Computed values

[r²SCAN] Sc4PdAu3Ag4 (space group Imm2): electronic DOS in a window of about ±0.4 eV centered on the Fermi energy = 0.397 states/eV per atom, highest Gamma-point phonon wavenumber of the calculated cell = 242.7 1/cm, enthalpy of mixing ΔH_mix from the I4mm end members ScAuAg and ScPdAg = -3.065 meV per atom
[r²SCAN] NiPdO2 (space group No. 98): electronic DOS in a window of about ±0.4 eV centered on the Fermi energy = 0.366 states/eV per atom, shear modulus (VRH average) = 48.27 GPa, Hill-averaged Young's modulus = 133.8 GPa, highest Gamma-point phonon wavenumber of the calculated cell = 648.6 1/cm, enthalpy of mixing ΔH_mix from the P42/mmc end members PdO and NiO = 25.62 meV per atom, ν_VRH = 0.386